Simulation summary

[rev-vdW-DF2] the reaction MoH2Cp2* → MoH2(Cp)* + (Cp)* on Mo(110) precovered with 1.7 (Cp) per nm², 1.75 nm² cell: rigid-slab imaginary frequency at the first-order saddle point, given as a positive number = 120 cm-1